DFT results

Formula	Symmetry	System	Theory	Remark	Result
titanium tin carbide MAX phase	-	monocrystalline, zero surface specularity, mean over crystallographic orientations	r2SCAN with spin–orbit coupling + a Boltzmann size-effect model	not checked against measurements; its bulk resistivity comes from a calculation that missed its lab check	film resistivity ρ at t = 5 nm, T = 295 K 33.9 micro-ohm cm; film resistivity ρ at t = 10 nm, T = 295 K 25.5 micro-ohm cm; film resistivity ρ at t = 20 nm, T = 295 K 21.1 micro-ohm cm; film resistivity ρ at t = 50 nm, T = 295 K 18.6 micro-ohm cm
amorphous In₂O₃	-	O atom (bonded to 4 In; 3.11 Å from the defect) at an O vacancy (charge 0; the missing O was bonded to 3 In; nearest metals In at 1.9 Å, In at 2.4 Å, In at 3.1 Å, In at 3.7 Å and In at 3.8 Å)	r²SCAN	not checked against measurements; a learned potential made the glass; the structure isn't a minimum in HSE06; it may ionize in a larger cell; includes a lasting rearrangement of the glass; with the core hole its sign may differ	initial-state contribution to the O 1s binding energy shift from the average over O atoms in the defect-free film 0.21 eV; initial-state O 1s core-level shift (CLS) from the same atom's binding energy in the pristine structure 0.14 eV
orthorhombic Hf0.5Zr0.5O2(100) on amorphous Al2O3	-	Al atom (bonded to 4 O at 1.76 to 1.83 Å; 3.3 Å from the defect's centre; 3.8 Å into the amorphous Al2O3 from the interface) at interstitial H (charge +1; 1.5 Å into the amorphous Al2O3 from the interface) in a stack	HSE06	one small model of the interface; the alloy is an ordered stand-in	ground-state Al partial charge from intrinsic atomic orbitals 1.31 e
loss of one F atom from adsorbed SiF₂CH₃ to the surface, forming SiFCH₃* and F*, on Si-terminated WSi₂(112) in the tetragonal phase	-	-	harmonic transition-state theory on RPBE//rev-vdW-DF2	no saddle, as the path falls straight to the products	log10 kf(200 °C) in s⁻¹ 6.0; log10 kf(300 °C) in s⁻¹ 7.0; log10 kf(400 °C) in s⁻¹ 7.8; log10 of the reverse rate constant in s⁻¹ at 300 °C, per site at unit coverages 7.7
GaAs (F-43m) with Bi on 3.12% of the As sites (6.9×10²⁰ cm⁻³)	-	periodic array of neutral dopants, at the undoped r2SCAN lattice, no spin-orbit coupling	HSE06 on r2SCAN geometries	not checked against measurements	ratio of free-carrier concentration in the host bands to dopant concentration 0.00; computed Eg (undoped host) 1.304 eV; computed eigenvalue gap between occupied and empty bands of the doped system on the k-mesh used 1.232 eV
gas-phase H + IrCl₃ abstraction product complex before dissociation into IrCl₂ and HCl	-	quartet PES	ωB97X-D3(BJ)	-	molar entropy at 298 K and 1 bar referenced to the isolated reactants -73.0 J/(mol K); overall charge on the first reactant's atoms by Hirshfeld (stockholder) partitioning -0.15 e; integrated spin density on the atoms of reactant 1 3.00
the reaction cyclo[C(CH2CH3)(SiH3)CHCHCHCH]* → cyclo[C(CH2CH3)(SiH2)CHCHCHCH]* + H* on Ni/Si-terminated NiSi(010) (axes b < a < c)	-	-	r2SCAN+rVV10//rev-vdW-DF2	the same calculation in rev-vdW-DF2 missed its lab check	activation barrier relative to the adsorbed reactant 0.10 eV; ETS relative to the gas-phase reactant -3.13 eV
α-quartz silicon dioxide	P3₂21, #154	point defect Sb_Si, q = 0, S = 1/2, approximately C1 symmetry	r2SCAN on HSE06 geometries	-	spin population summed over all O atoms 0.62 electrons; spin population summed over all Sb atoms 0.38 electrons; spin population summed over all Si atoms 0.01 electrons
gas-phase electron-impact dissociative ionization RuI(CO)₃ + e⁻ → CO⁺ + RuI(CO)₂ + 2e⁻	-	-	ωB97M-V//ωB97X-D3(BJ)	not checked against measurements	thermodynamic threshold (T = 0 K) 15.51 eV
dissociation of adsorbed CH₃OH into CH₂OH* and H* on Al-terminated Al₃Ti(110)	-	-	harmonic transition-state theory on optB88-vdW//rev-vdW-DF2	the same calculation in rev-vdW-DF2 missed its lab check on barriers; a lower minimum than the products' lies just after the saddle	log10 of the reverse rate constant in s⁻¹ at 300 °C, per site at unit coverages 1.0
Ca-substituted perovskite SrTiO₃ (3 Ca on Sr sites per 8 formula units)	-	single SQS, relaxed to zero stress	r2SCAN+rVV10	not checked against measurements; the perovskite cell's tilts and polarity may come from its cation order	energy of formation from the perovskites, 0.625 SrTiO₃ + 0.375 CaTiO₃ 69.5 meV per formula unit
bare (110) face of tungsten	-	reaction SiH(NMe2)3 → Si(NMe2)3* + H* (SiH(NMe2)3 = tris(dimethylamino)silane) at a full inhibitor layer of butanethiol (bound by BuSH → C4H9* + S* + ½ H2; 2.7 per nm²), less one molecule per cell,, 1.48 nm² supercell	r2SCAN+rVV10	not checked against measurements; the inhibitors move aside, over an unknown barrier	adsorbed-product state energy with respect to the isolated reactants -2.15 eV
gas-phase dissociative ionization e⁻ + nBuOH → CH3CH2CH2CHOH⁺ + H + 2 e⁻	-	parent molecule: 1-butanol	PBE0-D3(BJ)//ωB97X-D3(BJ)	-	thermodynamic threshold (T = 0 K) 10.30 eV
bare (110) face of molybdenum	-	reaction Ru(EtCp)2 → Ru(EtCp)* + EtCp* (Ru(EtCp)2 = bis(ethylcyclopentadienyl)ruthenium) at a full inhibitor layer of ethanol (bound by EtOH → C2H5O* + ½ H2; 5.9 per nm²), less one molecule per cell,, in-plane cell area 1.54 nm², pressure of the gas 10 Pa	transition-state theory on rev-vdW-DF2//r2SCAN+rVV10	not checked against measurements; a spectator ligand has slipped on or left its metal; from a constrained structure, not a true saddle; the reference layer relaxed to a lower form; the top may be a constrained point on the way into the layer; with estimated vibrations	log10[k(250 °C)/s⁻¹] for the adsorbed precursor state reacting -8.1
(111) surface of iridium with 25% of its fcc hollows occupied by oxygen in a 2×2 superstructure	-	surface O atom (bonded to H, and to Si of the adsorbate; 1.7 Å above the adsorbate-free surface's top heavy atom) beside reacted SiH3(NiPr2) (split into C6H14NSi (on Ir and O), 2 × H (on Ir) and OH (with O from the slab, with no bond to the surface)), adsorbate coverage of 0.98 per nm²	PBEsol ΔSCF on r2SCAN+rVV10 geometries	its lab check passed, but had no case like this; other products may be lower	O 1s binding energy (referenced to the Fermi level, calibrated to one measured line) 531.17 eV
gas-phase reaction SiMe3(OEt) → SiMe3(OH) + C2H4	-	-	transition-state theory on r2SCAN-D4//PBE0-D3(BJ)	not checked against measurements	lg(k∞/s⁻¹) at T = 200 °C -14.2; lg(k∞/s⁻¹) at T = 300 °C -9.3; lg(k∞/s⁻¹) at T = 400 °C -5.8
freestanding (100)-oriented nonpolar Pbcn Hf₀.₅Zr₀.₅O₂ thin film with a thickness of 5 cation layers	-	indices in the a, b, c = 4.9, 5.7, 5.2 Å setting, Hf/Zr alternating plane by plane, adsorbate-free	r2SCAN on r2SCAN+rVV10 geometries	not checked against measurements	surface energy per unit area (mean of both faces) 2.0 J m⁻²; ΔE_tot w.r.t. the bulk P21/c phase 860.9 meV per cation; total energy of the corresponding bulk phase relative to the bulk m-phase (P21/c) 107.4 meV per cation; magnitude of the vacuum potential step across the slab 0.00 eV
multilayer MoS₂ (N = 5) with layer sequence AbA BcB AbA CaC AcA	-	stacking listed bottom to top, anions in uppercase	r2SCAN+rVV10	not checked against measurements	mean on-site electrostatic potential of layer 5 with respect to that of layer 4 (layers labeled from the bottom) -7.6 mV; interlayer electron transfer from layer 4 up to layer 5 0.10 ×10¹² cm⁻²
IGZO (InGaZnO₄)	P2/m, #10	point defect Zn_Ga, ordered cations, spin moment of 1 μB in the 0 charge state and 0 μB in the -1 charge state	r2SCAN + one-dimensional multiphonon theory with HSE06 coupling	from an extrapolated curve; other routes probably dominate; such values missed their lab check badly, and real capture can be far faster	direct nonradiative multiphonon hole capture cross section at T = 300 K, initial charge state -1 2.5e-16 cm²
V_O–Cl complex near the a-SiO₂/a-InGaZnO₄ interface, model 2	-	at a depth of 0.5 Å in amorphous InGaZnO₄ from interface 1	r²SCAN	one site in one model; includes a wider rearrangement of the stack; a lower structure may be missing; not checked against measurements	binding energy of Cl relative to a free Cl atom (positive if bound), Fermi level at the VBM of amorphous InGaZnO₄ 2.39 eV; detachment energy of chlorine as a free atom when the Fermi level lies at midgap of amorphous InGaZnO₄ 3.15 eV; energy gain on capture of a free Cl atom (positive if bound), Fermi level at the a-InGaZnO₄ conduction band minimum 3.90 eV
indium gallium oxide (amorphous, 1 In per 1 Ga)	-	O atom (bonded to 3 Ga; 3.81 Å from the defect) at interstitial H (charge +1; as a hydroxyl; nearest metals In at 2.7 Å, Ga at 2.7 Å, In at 2.7 Å, Ga at 2.8 Å and In at 2.9 Å)	HSE06 on r2SCAN geometries	such values missed their lab check; a learned potential made the glass; includes a lasting rearrangement of the glass	¹⁷O quadrupole coupling C_Q (eQV_zz/h) 6.48 MHz
a free-standing (111) film of 4 cation layers cut from cubic P-43m ZrO2	-	bare, held to its symmetry	r2SCAN+rVV10	not checked against measurements	total energy of the corresponding bulk phase relative to the bulk m-phase (P21/c) 88.4 meV per cation
a-TiO₂ with an OH site density of 4.1 sites/nm²	-	H2 adsorbed on a full inhibitor layer of (dimethylamino)trimethylsilane (bound by SiMe3(NMe2) + H* → SiC3H9* + C2H7N; 3.4 per nm²), in-plane cell area 1.46 nm², pressure of the gas 10 Pa	transition-state theory on optB88-vdW//r2SCAN+rVV10	r2SCAN+rVV10 missed its lab check on layers' densities and losses; one patch of a glass that a learned potential made	log10 θeq of the intact molecule at 250 °C, neglecting reactions -7.8
a-HfO₂ with an OH site density of 6.7 sites/nm²	-	reaction Ru(tmm)(CO)3 → Ru(tmm)(CO)2* + CO (Ru(tmm)(CO)3 = tricarbonyl(trimethylenemethane)ruthenium) at a full inhibitor layer of 3-hexyne (bound by hexyne + H* → C6H11*; 2.5 per nm²), in-plane cell area 1.19 nm², pressure of the gas 10 Pa	transition-state theory on HSE06-D3(BJ)//r2SCAN+rVV10	not checked against measurements; a higher saddle may lie on the way; from a constrained structure, not a true saddle; one patch of a glass that a learned potential made; the separated products may be too high; with estimated vibrations	log10 of the site-normalized net reaction rate in s⁻¹ at 150 °C, with competing channels neglected -38.3; log10 of the site-normalized net reaction rate in s⁻¹ at 250 °C, with competing channels neglected -31.1; log10 of the site-normalized net reaction rate in s⁻¹ at 350 °C, with competing channels neglected -26.1
Cu	Fm-3m	W migration by the vacancy mechanism, path: the lowest for long-range travel, on Cu's site, paired with a vacancy of Cu	r²SCAN	-	activation barrier for hopping 1.16 eV
Al	Fm-3m	interstitial B at the 1/2⟨110⟩ 60° dislocation, Burgers vector 1/2⟨110⟩, line along ⟨110⟩, glide plane (111), one defect per 8.5 Å of line	GGA-PBEsol	the same calculation in r2SCAN missed its lab check	segregation energy to the dislocation, sign chosen so that positive means attraction 0.55 eV
gas-phase reaction PH2(iPr) → PH3 + propene	-	-	PBE0-D3(BJ)	not checked against measurements	ΔrH(298 K) 102.5 kJ/mol; reaction entropy ΔSr (298 K, 1 bar) 152 J/(mol K)
an O vacancy in a stack of monoclinic ZrO2(010) between TiN(001) electrodes with 5.5 more O per nm²	-	9.7 Å from the electrode's outer plane at interface 1, in the monoclinic ZrO2, at a site bonded to 4 Zr, 9.2×10¹³ per cm²	LAK	one site in one model	formal charge state of the defect at the electrode's EF 1 e; change in the electrode's Bader electron count caused by the defect 0.37
polar orthorhombic (Pca21) Hf₀.₅Zr₀.₅O₂ with Sc on 6.25% of the cation sites and compensating vacancies on 1.56% of the O sites	-	film orientation (001), +3% biaxial strain, single quasi-random Hf₁₅Zr₁₅Sc₂O₆₃ supercell, lowest unconstrained path located for switching 32 formula units	r2SCAN+rVV10	not checked against measurements; the path passes a structure below both polar states; its saddle is one of uniform reversal	ΔEsw (switching barrier) 5.3 meV per formula unit
gaseous IrH(CH3)Cp(CO)	-	-	ωB97X-D3(BJ)	-	total dipole moment 3.06 D
clean w-ZnO(101̄0)	-	reaction Zn* + WCl6(g) → [1 W in Zn's place, with 4 Cl adsorbed]* + ZnCl2(g) at a top Zn atom (originally bonded to 3 O), 1.34 nm² surface cell	r2SCAN+rVV10	not checked against measurements; a state may be metastable	ΔE_rxn of the conversion -5.83 eV
the gas-phase reaction SiMe2(OMe)2 + HF → SiMeF(OMe)2 + CH4	-	-	transition-state theory on CCSD(T)//PBE0-D3(BJ)	not checked against measurements; the barrier from the reactants' complex may be much higher	log10(k_obs/s⁻¹) under pseudo-first-order conditions, 100 Pa co-reactant, 200 °C -13.5; log10(k_obs/s⁻¹) under pseudo-first-order conditions, 100 Pa co-reactant, 300 °C -10.8; log10(k_obs/s⁻¹) under pseudo-first-order conditions, 100 Pa co-reactant, 400 °C -8.8